Simulation summary

the reaction Ti(N(CH3)2)3(Cp)* + H* → Ti(N(CH3)2)2(Cp)* + HN(CH3)2* on Si-terminated C54-TiSi2(111) precovered with 13.2 H per nm², 1.82 nm² cell
functional: rev-vdW-DF2
remark: the layer has a lower arrangement that the search missed; the barrier may be too high, as the path starts above the reactants' lowest state; the surface itself rearranges; the layer rearranges into a higher form than its reference, and a lower one may exist; the search may have missed a lower arrangement of the layer; may include a further rebuilding of the surface; the barrier may be too low, as DFT didn't follow the whole path; a lower path may have been missed; DFT didn't follow the whole path
Ti-N separation at the saddle point for the dissociating bond: 2.11 Å
N–H distance in the transition state, forming bond: 1.60 Å
absolute value of the transition-state imaginary frequency, frozen slab: 871 1/cm
total net Bader charge of the adsorbed species in the TS geometry: 0.04 e
E<sub>ZPE</sub>(TS) − E<sub>ZPE</sub>(IS): 0.01 eV